1. gaseous Mo(OMe)4, name: tetramethoxomolybdenum: ωB97M-V//ωB97X-D3(BJ) (remark: a ground state's spin is unsure) Mo 4d weight in the hole orbital created by vertical ionization 75 %, Mo 5s weight in the hole orbital created by vertical ionization 14 %, O 2p weight in the hole orbital created by vertical ionization 7 %, √⟨r²⟩ of the orbital emptied upon vertical ionization 1.4 Å
2. zinc-blende SiGe (F-43m), Cu on Si's site, an ordered alloy, charge 0, spin 1/2, about Cs symmetry, nucleus: Si with 4 Ge at 2.39 to 2.41 Å, 6.04 Å from the atom with the most spin, mean of 2 alike: PBEsol on HSE06 geometries (remark: not the lowest state that a search found; not HSE06's ground state; probably depends on the cell's size; a mean over unlike nuclei or directions; sensitive to the k-mesh; rough, as it's sensitive to the k-mesh; the isotropic part lacks core polarization) Si-29 contact hyperfine constant -9.39 MHz, ²⁹Si dipolar hyperfine coupling T (A∥ = a$_{iso}$ + 2T) -2.94 MHz
3. Cu (111), bare, reaction [C6H5N]H* + SiH3(NiPr2) → [C6H5N]SiH3* + HNiPr2 (SiH3(NiPr2) = (diisopropylamino)silane) at a full inhibitor layer of aniline (bound by aniline → C6H6N* + ½ H2; 5.4 per nm²), less one molecule per cell,, 1.48 nm² supercell, gas pressure 10 Pa: transition-state theory on rev-vdW-DF2//r2SCAN+rVV10 (remark: not checked against measurements; a higher saddle may lie on the way; an unconfirmed saddle; other bonds change too; with estimated vibrations) log10(net TOF / s⁻¹) at 150 °C, without competing reactions -18.7, log10(net TOF / s⁻¹) at 250 °C, without competing reactions -15.4, log10(net TOF / s⁻¹) at 350 °C, without competing reactions -13.1
4. InGaZnO$_4$ (amorphous, quench rate = 270 K/ps), O atom (bonded to 4 Zn; 3.50 Å from the defect) at an O vacancy (charge +2; the missing O was bonded to 1 In, 1 Ga and 2 Zn; nearest metals Zn at 1.6 Å, In at 2.3 Å, Zn at 2.3 Å, Ga at 2.7 Å and In at 3.4 Å): HSE06 on r2SCAN geometries (remark: such values missed their lab check; a learned potential made the glass) ¹⁷O NMR quadrupolar coupling parameter C_Q 3.34 MHz
5. Ti(NMe2)4 adsorbed on β-Si3N4(0001) with 6.0 OH and 6.0 NH per nm², coverage 0.67 per nm², reacted: TiC8H25N4 (with H from the surface, on O): r2SCAN+rVV10 (remark: not checked against measurements; the surface is metastable, as it has a lower form; other products may be lower) reactive adsorption energy relative to the gas-phase molecule (negative = exothermic) -1.60 eV
6. tetragonal (P42/nmc) Hf$_{0.5}$Zr$_{0.5}$O$_2$:Tb with Tb at a cation-site fraction of 12.5% and compensating V_O at an O-site fraction of 3.12%, stress-free, Hf$_{14}$Zr$_{14}$Tb$_4$O$_{62}$ SQS supercell, one configuration: HSE06 (remark: not checked against measurements; the tetragonal cell is distorted, and is tetragonal only on average; nearer to cubic than to tetragonal) pseudocubic short-axis length 5.126 Å, intermediate pseudocubic lattice parameter 5.138 Å, pseudocubic long-axis length 5.140 Å
7. electron-induced fragmentation of a free In(OAc)$_2$ molecule into In(OAc) + OAc⁺ + 2e⁻ with the ion in a rearranged structure: r2SCAN-D4//ωB97X-D3(BJ) (remark: not checked against measurements) 0 K thermochemical threshold energy 10.05 eV
8. a free-standing (111) film of 5 cation layers cut from rhombohedral (R3) HfO2, indexed on a 5.1 × 5.1 × 5.1 Å cell, with 1 × (F⁻ added on the positive face and O replaced by F on the negative face) per 44 Å² cell: PBEsol on r2SCAN+rVV10 geometries (remark: not checked against measurements) parent-crystal ΔE vs. bulk monoclinic (P21/c) 192.5 meV per cation